formula & space group & case & functional & remark & result \\
\hline
H-terminated Ge(100)-(2×1) (one H per dimer atom) & - & etch step (*Ge)2(*GeH)GeBr + HCl(g) → (*Ge)2GeBrCl + *GeH2 (HCl breaking the Ge-Ge dimer bond), simulation cell of 1.28 nm² & rev-vdW-DF2//r2SCAN+rVV10 & not checked against measurements & adsorption energy before reaction (negative if bound) -0.27 eV; reaction energy (from the separated reactants to the product) 0.08 eV; reaction energy (from the separated reactants to the product, at the best site found) -0.33 eV \\
InGaZnO$_4$ in the amorphous phase & - & O atom (bonded to 1 In, 2 Ga and 1 Zn; to 1 In, 1 Ga and 2 Zn without the defect; 3.99 Å from the defect) at an O vacancy (charge +2; the missing O was bonded to 1 In and 2 Zn; nearest metals Zn at 2.0 Å, In at 2.2 Å, Zn at 2.4 Å, Ga at 2.7 Å and Ga at 2.7 Å) & HSE06 on r2SCAN geometries & such values missed their lab check; a learned potential made the glass & quadrupole coupling C_Q of ¹⁷O 2.09 MHz \\
polar o-Hf$_{0.5}$Zr$_{0.5}$O$_2$ co-doped on the cation sublattice with La (3.12%) and P (3.12%) & - & stress-free, one SQS (Hf$_{15}$Zr$_{15}$LaPO$_{64}$), homogeneous switching, polar layers become spacers and spacers become polar & DFT (LDA) & not checked against measurements & switching barrier 51.2 meV per formula unit; energy of the reversed state relative to the start, with the dopants left in place 30.7 meV per formula unit; spontaneous polarization (half the charge switched along c) 50.3 μC/cm² \\
gas-phase oxidative addition Rh(hfac)(CO) + HCl → RhH(hfac)Cl(CO) & - & hfac: hexafluoroacetylacetonate & PBE0-D3(BJ)//ωB97X-D3(BJ) & the same calculation in ωB97M-V missed its lab check on transition metals' reaction enthalpies & reaction enthalpy at 298 K -112.2 kJ/mol \\
Hf1 O4 Zr1 & Pc & magnesium-tungsten pair (Mg$_{Hf}$–W$_{Hf}$), ordered alloy, lowest-energy configuration for each charge state & DFT (r2SCAN) & not checked against measurements & relaxation volume (charge -1, Fermi level at the valence band top) -2.6 Å³; relaxation volume (charge -1, Fermi level at the conduction band bottom) -4.7 Å³ \\
interstitial O near the a-ZrO$_2$/a-Al$_2$O$_3$ interface & - & 1.5 Å into the amorphous Al2O3 from interface 1, bonded to 1 Al + 3 Zr at charge +2, bonded to 3 Al + 1 Zr at charge -2, Fermi level at the VBM of amorphous ZrO2, against O2 molecules & HISS & one site in one model; the defect moves or rebonds away from this site; its depth differs with its charge; not checked against measurements & formation energy (charge +2) -2.64 eV; formation energy (charge +1) -0.65 eV \\
V_N defect in the interface region of a-Al$_2$O$_3$ on a-Si$_3$N$_4$ & - & 3.1 Å from interface 2 in a-Si$_3$N$_4$, coordinated by 3 Si & DFT (r2SCAN) & one site in one model; the carrier is trapped on other atoms nearby; not converged with the cell's size; the same calculation in HSE06 missed its lab check & effective correlation energy U (charge +2) -0.28 eV; effective correlation energy U (charge +1) 3.01 eV \\
orthorhombic Si2 Ti1 & Cmcm & nitrogen hopping between interstitial positions, at the highest-energy saddle point for 3D diffusion, N coordinated by 2 Si & DFT (r2SCAN) & - & vibrational energy ħω of N in the fixed host (lower of two modes across the path) 45 meV; vibrational energy ħω of N in the fixed host (higher of two modes across the path) 122 meV \\
amorphous ternary oxide containing indium and zinc in a mole ratio of 2 to 1 & - & In atom (bonded to 5 O; to 6 O without the defect; 2.35 Å from the defect) at an O vacancy (charge +2; the missing O was bonded to 4 In; nearest metals In at 2.3 Å, In at 2.4 Å, In at 2.5 Å, In at 2.8 Å and Zn at 3.4 Å) & DFT (r2SCAN) & not checked against measurements; a learned potential made the glass; without the cell's charged background, about 0.2 eV higher per unit of positive charge; with the core hole its sign may differ & initial-state In 1s binding-energy shift (relative to its element's mean in the defect-free film) 0.02 eV; initial-state In 1s binding-energy shift (relative to the same atom without the defect) 0.40 eV \\
O-atom transfer Ir(CH$_2$CHCH$_2$)(CO)$_2$(g) + N$_2$O(g) → IrO(CH$_2$CHCH$_2$)(CO)$_2$(g) + N$_2$(g) & - & - & ωB97M-V//ωB97X-D3(BJ) & this method missed its lab check on activation energies; a far lower saddle may exist & transition-state enthalpy at 298 K (relative to the separated reactants, singlet path, step 2 of 2) 180.2 kJ/mol \\
Σ9 (221)/[1$\bar{1}$0] symmetric tilt grain boundary in face-centred cubic Ir & - & uniaxial tension normal to the boundary at 0 K, in-plane lattice fixed, 76-site bicrystal, narrowest width 5.4 Å, boundary spacing 13 Å, 450 eV plane-wave cutoff, strain relative to the clean bicrystal's length & DFT (r2SCAN) & not fully relaxed & radius of the largest void, to the nearest nucleus (at 12% strain) 3.0 Å; largest lateral slip between neighbouring atoms (at 12% strain) 1.0 Å \\
[Ba(C$_2$H$_5$O$_7$P$_2$)(H$_2$O)$_6$]⁻(aq) & - & distorted dodecahedral, singlet, ligand bound by 2 phosphoryl O, protonated at alcohol O and phosphoryl O; ligand, in any protonation state: 1-hydroxyethane-1,1-diphosphonate & ωB97M-V/SMD//B3LYP-D4 with no outer waters & - & lowest Wiberg bond order from Ba to the ligand's phosphoryl O 0.04; highest Wiberg bond order from Ba to the ligand's phosphoryl O 0.06; lowest Wiberg bond order from Ba to water 0.03; highest Wiberg bond order from Ba to water 0.04 \\
reactant adduct in the vapor-phase ligand-exchange step GeH$_3$Cl + AlH$_3$ → GeH$_4$ + AlH$_2$Cl & - & multiplicity: singlet & ωB97M-V//ωB97X-D3(BJ) & not checked against measurements & enthalpy at 298 K relative to the separated reactants -41.8 kJ/mol \\
3-atom magnesium cluster adsorbed on the hydrogen-passivated 4H-SiC(0001) surface (one H per outermost Si) & - & before reaction with the surface & r2SCAN+rVV10 & this method missed its lab check & energy of the heaped or upright form less the flat-lying form 0.18 eV \\
β-Si$_3$N$_4$ & - & silicon-titanium pair (Si$_{N}$–Ti$_{Si}$), ground-state configuration in each charge state & DFT (r2SCAN) & not checked against measurements & relaxation volume (charge 0) 5.4 Å³ \\
Si & - & gold-bismuth pair (Au$_{Si}$–Bi$_{Si}$), total magnetic moment 3 μB for q = +1 and 2 μB for q = 0, metastable configuration at q = 0 & hybrid DFT (HSE06) & the spin is unsure & transition level above valence band (+1/0) 0.24 eV; transition level below conduction band (+1/0) 0.90 eV \\
gas-phase dissociative ionization e⁻ + HfCp(NMe2) → HfCp⁺ + NMe2 + 2 e⁻ & - & - & CCSD(T)//ωB97X-D3(BJ) & not checked against measurements; a ground state's spin is unsure & thermochemical threshold energy at 0 K 9.99 eV \\
reaction MoBr$_4$(g) + 10/3 SiH$_3$N(CH$_3$)$_2$(g) → MoSi$_2$(s) + 4/3 SiHBr$_3$(g) + 10/3 CH$_3$NCH$_2$(g) + 6 H$_2$(g) & - & - & RPBE//rev-vdW-DF2 & this method missed its lab check, putting depositions too far uphill & electronic reaction energy 0.86 eV; reaction free energy with each gas at 1 bar (200 °C) -3.36 eV; reaction free energy with each gas at 1 bar (300 °C) -4.09 eV; reaction free energy with each gas at 1 bar (400 °C) -4.82 eV \\
amorphous ternary oxide containing indium and gallium in a mole ratio of 1 to 5 & - & O atom (bonded to 1 In and 2 Ga; 2.77 Å from the defect) at an O vacancy (charge +2; the missing O was bonded to 3 Ga; nearest metals Ga at 1.6 Å, Ga at 2.0 Å, Ga at 2.1 Å, In at 2.9 Å and Ga at 3.6 Å) & DFT (r2SCAN) & not checked against measurements; a learned potential made the glass; without the cell's charged background, about 0.2 eV higher per unit of positive charge; with the core hole its sign may differ & initial-state O 1s binding-energy shift (relative to its element's mean in the defect-free film) 0.15 eV; initial-state O 1s binding-energy shift (relative to the same atom without the defect) -0.01 eV \\
cubic Al1 Rh1 & Pm$\bar{3}$m & vacancy-mediated titanium diffusion, substituting for Rh, as a complex with a vacant Rh site & optB86b-vdW on r2SCAN geometries & not checked against measurements; an upper bound; activation energies built on it missed their lab check & migration barrier (in all three dimensions) 3.45 eV; top of the highest hop in which the guest moves (above the lowest guest-vacancy pair) 2.34 eV \\
w-Al$_{0.67}$Sc$_{0.33}$N(0001) capacitor (Mo(110) electrodes, shorted, V = 0) & - & 8 cation planes thick, ordered alloy with zigzag chains of the rarer cation, bcc Mo strained to fit the film, abrupt single-domain model, with Pt in place of the metal of the electrode's first plane at its top interface, polarized toward the top interface & r2SCAN+rVV10 & not checked against measurements; an electrode reconstructed & out-of-plane polarization in the film's middle as a share of the bulk's 103 % \\
As$_2$Se$_3$ glass & - & reaction As-As + HCl → As-Cl + H-As of one molecule with one As-As bond, single As–As bond (2.55 Å) chosen for a low TS energy, attacked As with 2 Se and 1 As neighbours, leaving As with 1 Se and 2 As neighbours at angles of 85° and 101° to the bond & r2SCAN+rVV10 & not checked against measurements; a learned potential made the glass & energy of the molecule beside the bond before it reacts (relative to the free gas and the empty glass) -0.46 eV \\
V_N–2H complex near the Al$_2$O$_3$/Al$_{0.25}$Ga$_{0.75}$N(0001) interface & - & d = 1.5 Å into Al$_{0.25}$Ga$_{0.75}$N, interface 1: Ga-polar Al$_{0.25}$Ga$_{0.75}$N(0001)/Al$_2$O$_3$ & hybrid DFT (HSE06) & one site in one model; the defect moves or rebonds away from this site; includes a wider rearrangement of the stack; a lower state of another sort isn't counted; an unsure charge correction; its depth differs with its charge; not checked against measurements & binding energy (positive if bound) relative to 2 free H atoms (charge +3 before and after) 3.89 eV; binding energy (positive if bound) relative to 2 free H atoms (Fermi level at mid-gap of Al0.25Ga0.75N) 3.89 eV \\
loss of Cl from Al(CH$_3$CH(CH$_2$)CH$_3$)Cl* forming Al(CH$_3$CH(CH$_2$)CH$_3$)* and Cl* over NiAl(100) (Al-terminated) & - & - & harmonic transition-state theory on RPBE//rev-vdW-DF2 & - & log10 of the forward rate constant in s⁻¹ (200 °C) 11.9; log10 of the forward rate constant in s⁻¹ (300 °C) 12.0; log10 of the forward rate constant in s⁻¹ (400 °C) 12.1; log10 of the backward rate constant in s⁻¹ (300 °C, per site at unit coverages) 6.3 \\